Computed values

A B$_{\mathrm{Ga}}$-Ga$_{\mathrm{As}}$ pair in GaAs (charge +1, spin 1/2, about Cs symmetry, nucleus: As with 4 Ga at 2.45 to 2.48 Å, 3.79 Å from the atom with the most spin, mean of 2 alike) was studied in r2SCAN on HSE06 geometries (remark: probably depends on the cell's size; the isotropic part lacks core polarization; in a test radical the isotropic part was over 25% off the all-electron value), where its ⁷⁵As isotropic hfcc equals 33.2 MHz and its axial hyperfine interaction parameter b for ⁷⁵As (where A∥ = a + 2b) equals 12.4 MHz.